Formula & System & Method & Remark & log10 of the equilibrium fractional coverage by the intact molecule at 250 °C, ignoring reactions \\
\hline
clean (111) facet of Cu & HfCl4 adsorbed on a full inhibitor layer of phenylphosphonic acid (bound by PhPO3H2 → PC6H6O3* + ½ H2; 4.7 per nm²), less one molecule per cell,, 1.48 nm² periodic slab, gas held at 10 Pa & transition-state theory on r2SCAN+rVV10 & not checked against measurements; it binds more strongly between the inhibitors; with estimated vibrations & -7.5 \\